Simulation summary

Nb incorporated on the Mo sublattice (NbMo) (next to 6 Se) in Mo₂SSe₃ (space group #156) (doped with 12.5% niobium) was studied in DFT-PBE (remark: doubtful), where its total magnetic moment per cell equals 0.000 μB and its largest atomic spin magnetic moment equals 0.000 μB.
CrFeCoSi (110) (space group #216) (4.0 Å thick layer) was studied in revPBE, where its mean density of states in a window of roughly ±0.2 eV centred on E_F equals 1.029 states/eV per atom, its spin polarisation near the Fermi level equals -8.59 % and its largest atomic spin magnetic moment equals 2.736 μB.
A sheet of HfSSe (space group P3m1) (2 layers) was studied in revPBE (remark: doubtful), where its E_vac − E_CBM equals 4.97 eV.
Within PBE0@PBE, the (11-20) surface of CdZnTe2 (space group R3m) (4.4 Å film) is found to have a calculated minimum direct energy gap of 3.623 eV.
Within DFT (r2SCAN), a (110) film of Li (~7 Å thick, outermost Li replaced by Ca) is found to have a calculated band gap of 0.00 eV.
A (001) film of Ti₃GaAl₂ (film thickness ca. 14 Å, Miller indices {101} in the underlying tetragonal lattice, Sn substitution at the outermost Al positions) was studied in DFT-PBE, where its calculated band gap equals 0.00 eV.
CoNi₃Al₄ (space group #229) was studied in DFT-PBEsol, where its mean density of states in a window of roughly ±0.4 eV centred on E_F equals 0.521 states/eV per atom, its spin polarisation near the Fermi level equals -10.58 %, its G_VRH equals 74.06 GPa, its E_Hill equals 194.7 GPa, its largest atomic spin magnetic moment equals 0.584 μB and its ΔE_mix vs. Pm-3m CoAl and Pm-3m NiAl equals 15.87 meV/atom.
La incorporated on the Sr sublattice (LaSr) in Sr₂ZrTiO₆ (space group #87) (1 out of 6) was studied in AM05 (remark: doubtful: it includes the strain energy of another functional's geometry), where its energy of substitution equals -0.19 eV.